## ferroelectric Pca2_1 Hf$_{0.5}$Zr$_{0.5}$O$_{2}$(111) film sandwiched between Ru(0001) electrodes under short-circuit conditions, 6 cation planes thick, ordered alloy, hcp Ru strained to fit the film, abrupt single-domain model, polarization counted from cubic fluorite, with 1/2 O removed and 1/2 N added for each outermost cation at its top interface
PBEsol on r2SCAN+rVV10 geometries results
remark: not checked against measurements; such voltages were far off in lab checks, mostly with the wrong sign
(φ$_{n}$^top − φ$_{n}$^bottom)/e at zero displacement field: -0.21 V

## wurtzite Al$_{0.67}$Sc$_{0.33}$N(0001) thin-film capacitor with its top and bottom Pt(111) electrodes shorted together, 8 cation planes thick, ordered alloy with zigzag chains of the rarer cation, fcc Pt strained to fit the film, abrupt single-domain model, with 2/3 N added for each outermost cation at its top interface
LDA on r2SCAN+rVV10 geometries results
remark: not checked against measurements; an electrode reconstructed; such voltages were far off in lab checks, mostly with the wrong sign
(φ$_{n}$^top − φ$_{n}$^bottom)/e at zero displacement field: 0.28 V

## short-circuited TiN(001)/PbTiO$_{3}$(001)/TiN(001) heterostructure with PbTiO$_{3}$ in the tetragonal P4mm phase, 16 cation planes thick, ending in TiO2 below and PbO above, rock-salt TiN strained to fit the film, abrupt single-domain model
LDA on r2SCAN+rVV10 geometries results
remark: not checked against measurements; the electrode is strained by up to 8.1%; sensitive to the k-mesh; carriers spilled into the film in r2SCAN+rVV10, so barriers and fields reflect a pinned band edge, not the interface; such voltages were far off in lab checks, mostly with the wrong sign
(φ$_{n}$^top − φ$_{n}$^bottom)/e at zero displacement field: 0.03 V

## ferroelectric Pca2_1 Hf$_{0.5}$Zr$_{0.5}$O$_{2}$(001) film sandwiched between W(110) electrodes under short-circuit conditions, 8 cation planes thick, ordered alloy, bcc W strained to fit the film, abrupt single-domain model, polarization counted from cubic fluorite, with Al in place of all the outermost cations and 1/2 O removed for each outermost cation at its top interface
TASK on r2SCAN+rVV10 geometries results
remark: not checked against measurements; such voltages were far off in lab checks, mostly with the wrong sign
(φ$_{n}$^top − φ$_{n}$^bottom)/e at zero displacement field: 0.16 V

## a shorted capacitor of tetragonal (P4mm) PbTiO3 (001) between Pt(001) electrodes, 17 cation planes thick, ending in PbO, fcc Pt strained to fit the film, abrupt single-domain model, with La in place of all the outermost cations at its top interface
RPBE on r2SCAN+rVV10 geometries results
remark: not checked against measurements; carriers spilled into the film in r2SCAN+rVV10, so barriers and fields reflect a pinned band edge, not the interface; a band edge is near the Fermi level in r2SCAN+rVV10, so carriers may spill into the film; such voltages were far off in lab checks, mostly with the wrong sign
(φ$_{n}$^top − φ$_{n}$^bottom)/e at zero displacement field: -0.48 V

## ferroelectric Pca2_1 Hf$_{0.5}$Zr$_{0.5}$O$_{2}$(001) film sandwiched between Mo(110) electrodes under short-circuit conditions, 8 cation planes thick, ordered alloy, bcc Mo strained to fit the film, abrupt single-domain model, polarization counted from cubic fluorite, with 1/2 O added and 1/2 H added for each outermost cation at its top interface
TASK on r2SCAN+rVV10 geometries results
remark: not checked against measurements; such voltages were far off in lab checks, mostly with the wrong sign
(φ$_{n}$^top − φ$_{n}$^bottom)/e at zero displacement field: 0.17 V

## wurtzite Al$_{0.67}$Sc$_{0.33}$N(0001) thin-film capacitor with its top and bottom Al(111) electrodes shorted together, 8 cation planes thick, ordered alloy with zigzag chains of the rarer cation, fcc Al strained to fit the film, abrupt single-domain model, with 1/3 N added for each outermost cation at its top interface
TASK on r2SCAN+rVV10 geometries results
remark: not checked against measurements; an electrode reconstructed; such voltages were far off in lab checks, mostly with the wrong sign
(φ$_{n}$^top − φ$_{n}$^bottom)/e at zero displacement field: -0.16 V

## a shorted capacitor of tetragonal (P4mm) BaTiO3 (001) between Co-ended CoAl(001) electrodes, 16 cation planes thick, ending in TiO2 below and BaO above, CsCl-type CoAl strained to fit the film, abrupt single-domain model
PBEsol on r2SCAN+rVV10 geometries results
remark: not checked against measurements; carriers spilled into the film in r2SCAN+rVV10, so barriers and fields reflect a pinned band edge, not the interface; sensitive to spin; such voltages were far off in lab checks, mostly with the wrong sign
(φ$_{n}$^top − φ$_{n}$^bottom)/e at zero displacement field: -0.06 V

## a shorted capacitor of polar (Pca21) Hf0.5Zr0.5O2 (001) between Ti-ended TiN(111) electrodes, 8 cation planes thick, ordered alloy, rock-salt TiN strained to fit the film, abrupt single-domain model, polarization counted from cubic fluorite, with 1/2 F added for each outermost cation at its top interface
PBEsol on r2SCAN+rVV10 geometries results
remark: not checked against measurements; sensitive to spin; such voltages were far off in lab checks, mostly with the wrong sign
(φ$_{n}$^top − φ$_{n}$^bottom)/e at zero displacement field: -0.07 V

## wurtzite Al$_{0.67}$Sc$_{0.33}$N(0001) thin-film capacitor with its top and bottom Mo(110) electrodes shorted together, 8 cation planes thick, ordered alloy with zigzag chains of the rarer cation, bcc Mo strained to fit the film, abrupt single-domain model, with 1 N added for each outermost cation at its top interface
PBEsol on r2SCAN+rVV10 geometries results
remark: not checked against measurements; an electrode reconstructed; such voltages were far off in lab checks, mostly with the wrong sign
(φ$_{n}$^top − φ$_{n}$^bottom)/e at zero displacement field: 0.81 V

## a shorted capacitor of wurtzite Al0.67Sc0.33N (0001) between Ti-ended TiN(111) electrodes, 8 cation planes thick, ordered alloy with zigzag chains of the rarer cation, rock-salt TiN strained to fit the film, abrupt single-domain model, with 2/3 N added for each outermost cation at its top interface
r2SCAN+rVV10 results
remark: not checked against measurements; the electrode is strained by up to 5.6%; an electrode reconstructed; such voltages were far off in lab checks, mostly with the wrong sign
(φ$_{n}$^top − φ$_{n}$^bottom)/e at zero displacement field: 0.63 V